Calculated properties

DFT-r2SCAN gives TbZnSbO (P4/nmm) an E_form of -1.9 eV/atom.